When an O atom (bonded to 2 In and 2 Ga; 2.83 Å from the defect) at interstitial H (charge +1; as a hydroxyl; nearest metals In at 2.5 Å, In at 2.5 Å, In at 2.7 Å, Ga at 2.7 Å and Ga at 2.7 Å) in amorphous In-Ga oxide (In:Ga = 1:2) is calculated with r²SCAN (remark: not checked against measurements; a learned potential made the glass; without the cell's charged background, about 0.2 eV higher per unit of positive charge; with the core hole its sign may differ), the O 1s XPS binding energy shift (initial-state approximation) referenced to the mean of all O sites in the defect-free film is -0.26 eV and the initial-state O 1s core-level shift (CLS) from the same atom's binding energy in the pristine structure is 0.05 eV.
We ran CCSD(T)//ωB97X-D3(BJ) on the gas-phase dissociative electron attachment e⁻ + BMe2(acac) → BMe2⁻ + acac (acac: acetylacetonato) (remark: not checked against measurements) and found that its thermochemical threshold Eth(0 K) is 5.48 eV.